Compound	Space group	Case	Functional	Remark	Result
cubic platinum	Fm-3m	free-standing 1.13 nm thick (111) film, 5 monolayers	PBEsol + non-self-consistent spin-orbit coupling	-	N(EF) 1.97 states/(eV atom)
substitutional Sb at the Co site 4.1 Å below the Al/Co-terminated CoAl(110) surface	-	-	RPBE on rescaled rev-vdW-DF2 geometries	the same calculation in rev-vdW-DF2 missed its lab check on pure metals	ΔE for host + SbH3(g) → host with Sb replacing one Co + 3/2 H2(g) + Co(s, ferromagnetic) 3.34 eV
Mo(110) (clean surface)	-	Cl atom (in ClSi; bonded to Si) of reacted SiCl4 (split into ClSi (on Mo) and 3 × Cl (on Mo)), 0.89 nm⁻² coverage	RPBE ΔSCF on r2SCAN+rVV10 geometries	its lab check passed, but had no case like this; other products may be lower	chlorine 2p3/2 electron binding energy below the Fermi level after calibration against a single experimental peak 198.88 eV
wurtzite AlN(0001) film sandwiched between Al-terminated CoAl(001) electrodes under short-circuit conditions	-	8-cation-layer film, CoAl (CsCl structure) strained to the film lattice, abrupt monodomain model, polarization pointing from the first layer to the last	r2SCAN+rVV10	not checked against measurements	DOS at the Fermi level in cation layer 7 0.0019 per eV per cation; DOS at the Fermi level in cation layer 8 0.023 per eV per cation
a-InGaZnO (In:Ga:Zn = 3:1:1)	-	O atom (bonded to 3 In; 3.66 Å from the defect) at interstitial H (charge -1; as H on metal; nearest metals In at 1.8 Å, In at 2.2 Å, Ga at 2.6 Å, In at 2.8 Å and In at 3.4 Å)	DFT (r2SCAN)	such values missed their lab check; a learned potential made the glass; usually not the lowest form at this charge; includes a lasting rearrangement of the glass	oxygen-17 quadrupolar coupling C_Q 4.47 MHz; EFG asymmetry parameter η 0.41
first transition state in the aqueous cleavage of the Si-Si bond of Si(SiH3)(OH)2-SiH3 (a cluster model of silicon) by HF	-	3 further explicit waters, etchant at 1 mol/L, associative path; at this point: Si-F forms and 2 H transfers	B3LYP-D4/C-PCM	-	interatomic distance r(Si-Si) for the bond to the departing group 2.343 Å; modulus of the imaginary frequency ωi 202 cm-1; bond-forming Si–F distance 2.181 Å; forming bond–leaving group bond angle 79 deg
2H-MoSe2 (P63/mmc) with Ta on 2% of the Mo sites (3.2×10²⁰ cm⁻³)	-	bulk layered crystal, periodic array of neutral dopants, at the undoped r2SCAN+rVV10 lattice, no spin-orbit coupling	LAK on r2SCAN+rVV10 geometries	not checked against measurements	ratio of doped to pristine band group velocity at the Fermi level, with supercell folding corrected for 0.96; spectral weight of the band crossing EF after unfolding 81 %; proportion of the band's wavefunction weight on Ta sites at E = EF 3.8 %; band weight on replaced host atom (undoped, at FS) 1.4 %
a-InGaZnO (In:Ga:Zn = 3:2:1)	-	In atom (bonded to 4 O at 2.06 to 2.10 Å), pristine structure from quench run 2	DFT (r2SCAN)	such values missed their lab check, which had only other elements; a learned potential made the glass	¹¹⁵In quadrupole coupling C_Q (eQV_zz/h) 241 MHz; EFG asymmetry parameter η 0.64
CsCl-type AlSc	-	geometry optimized at the r²SCAN level	HSE06 + Boltzmann transport with a constant relaxation time	the same calculation in r2SCAN missed its lab check on Hall coefficients for a constant mean free path	ordinary Hall coefficient R0 in the weak-field limit at 295 K (negative for electron-like carriers) -1.44 ×10⁻¹⁰ m³/C
bare (100) face of TiN	-	reaction Mo(NtBu)2(NMe2)2 → C12H29MoN4* + H* (by C-H scission, with the H going to the surface's N; Mo(NtBu)2(NMe2)2 = bis(tert-butylimido)bis(dimethylamido)molybdenum), cell footprint 1.78 nm²	r2SCAN+rVV10	other bonds change too; the product is barely a minimum	H–N bond length of the newly formed bond in the product 1.06 Å
free pair of neutral magnesium and zinc atoms	-	lowest electronic state found, relative to the separated-atom limit	scalar-relativistic LDA	not checked against measurements	interatomic potential at 1.8 Å 3.555 eV; interatomic potential at 2 Å 1.733 eV; interatomic potential at 2.2 Å 0.742 eV; interatomic potential at 2.4 Å 0.217 eV; interatomic potential at 2.6 Å -0.046 eV; interatomic potential at 2.8 Å -0.165 eV
SiCl2(OSiH3)⁻ + Cl dissociation channel of electron attachment to an isolated SiCl3(OSiH3) molecule	-	-	B2GP-PLYP-D3(BJ)//ωB97X-D3(BJ)	not checked against measurements	0 K thermochemical threshold energy 2.15 eV
CoCl2(10-14)	-	reaction Co* + 2 Cl* + 2 H(Me2amd)(g) → Co vacancy + Co(Me2amd)2(g) + 2 HCl(g) (Me2amd = N,N'-dimethylacetamidinate) at a top Co atom (originally bonded to 5 Cl), 1.49 nm² cell	RPBE//r2SCAN+rVV10	r2SCAN+rVV10 missed its lab check on which materials etch; another spin state is close in energy; its electronic state is in doubt	overall reaction energy per atom removed 1.56 eV
the gas-phase dissociative ionization e⁻ + SeCl(NHMe) → Se(NHMe) + Cl⁺ + 2 e⁻	-	-	ωB97M-V//ωB97X-D3(BJ)	not checked against measurements	0 K thermochemical threshold energy 15.55 eV
3C-carborundum	F-43m	substitutional nickel impurity at the carbon site	hybrid DFT (HSE06)	this method missed its lab check	maximum stable charge state 2 e; lower limit of the stable charge states 0.00 e
H adatom on Ru(0001) precovered with 5.9 O atoms per nm²	-	1.02 nm² of surface per periodic cell	rev-vdW-DF2	-	q_ads (Bader) -0.20 e; adsorbate-induced work function change -0.02 eV; ω_max of the adsorbate (harmonic) 1220 cm-1
amorphous InGaZnO4 surface with an OH density of 6.9 nm⁻²	-	reaction O-H* + Hf(NMe2)4 → O-Hf(NMe2)3* + HNMe2 (Hf(NMe2)4 = tetrakis(dimethylamido)hafnium) at a full inhibitor layer of butanethiol (bound by BuSH + OH* → C4H9S* + H2O; 5.2 per nm²), supercell area 1.16 nm², p_gas = 10 Pa	transition-state theory on r2SCAN+rVV10	not checked against measurements; from a constrained structure, not a true saddle; one patch of a glass that a learned potential made; the final products' energy is unknown; the slab has a lower form; with estimated vibrations	log10(r_net / s⁻¹) per site at 150 °C, competing reactions neglected -57.2; log10(r_net / s⁻¹) per site at 250 °C, competing reactions neglected -47.4; log10(r_net / s⁻¹) per site at 350 °C, competing reactions neglected -40.7
β-Si3N4	P63/m	vacancy of N next to interstitial H, charge -3, spin 1/2, on the N site with 3 Si at a mean 1.74 Å, about Cs symmetry, nucleus: Si with 4 N at 1.69 to 1.77 Å, 3.41 Å from the atom with the most spin	PBEsol on HSE06 geometries	-	atomic spin population (Voronoi partitioning) 0.015 electrons
the gas-phase dissociative electron attachment e⁻ + Si(SiMe3)Cl2 → Si(SiMe3)Cl + Cl⁻	-	-	PBE0-D3(BJ)//ωB97X-D3(BJ)	not checked against measurements	0 K thermochemical threshold energy 0.40 eV
bare (10-10) face of AlN	-	surface Al atom (bonded to 3 N, and to Cl of the adsorbate; 0.1 Å above the adsorbate-free surface's top heavy atom) beside reacted SiCl4 (split into Cl3Si (on Al and N) and Cl (on Al)), 1.08 nm⁻² coverage	r2SCAN ΔSCF on r2SCAN+rVV10 geometries	its lab check passed, but had no case like this; other products may be lower	Al 2p3/2 CLS relative to the substrate component 1.20 eV; Al 2p3/2 initial-state shift vs. the substrate line 1.04 eV; final-state contribution to the Al 2p3/2 core-level shift relative to the substrate peak 0.16 eV
α-cristobalite SiO2(101) with 4.9 single silanols per nm²	-	band of the bend of OH bonded to Si (mixed with the Si-O stretch of OH bonded to Si; the lower in wavenumber of 2 such; one mode per cell) at the reacting site before the step O-H* + HfCl4 → O-HfCl3* + HCl, 1.6 nm² cell	rev-vdW-DF2	not checked against measurements	integrated IR absorption intensity per cell, polarised along the surface normal 200 km/mol
alpha-aluminium oxide	-	silicon–vacancy defect pair (Si_Al–v_O), spin-1/2 center with charge -2 and roughly C1 symmetry	PBEsol on HSE06 geometries	-	total net spin on aluminum atoms 0.12 electrons; total net spin on oxygen atoms 0.32 electrons; total net spin on silicon atoms 0.55 electrons
ion-pair production in the gas phase (e + LaCl3(AsH3) → AsH3⁺ + LaCl3⁻ + e)	-	-	r2SCAN-D4//ωB97X-D3(BJ)	not checked against measurements	0 K thermochemical threshold energy 8.77 eV
anatase TiO2 with 1 P for Ti and 1 N for O in 8 formula units	-	lowest arrangement found, stress-free	r2SCAN+rVV10	this method missed its lab check; these methods wrongly put other TiO2 phases below rutile	energy relative to rutile -36.3 meV per formula unit